DFT results

r2SCAN+rVV10 predicts that the cubic Nb₃Pt(100)/cubic SrO(100) interface has a shortest film–substrate distance of 2.06 Å and a potential step due to the interface dipole of 2.65 eV. r2SCAN+rVV10 with HSE06 band edges gives monoclinic ScTaO₄(010) covered by rhombohedral SrZrN₂(10-14) a VBM of SrZrN₂ relative to ScTaO₄ of 2.65 eV and a CBM of SrZrN₂ relative to ScTaO₄ of -2.00 eV. r2SCAN meta-GGA predicts that Li₄Zn₃Si₂O₈(O₂) (C222₁) has a formation enthalpy of -2.2 eV per atom. r2SCAN+rVV10 with HSE06 band edges gives scheelite CaWO₄(001) covered by tetragonal CaMoO₄(001) a VBM of CaMoO₄ relative to CaWO₄ of 0.0895 eV and a CBM of CaMoO₄ relative to CaWO₄ of -0.672 eV.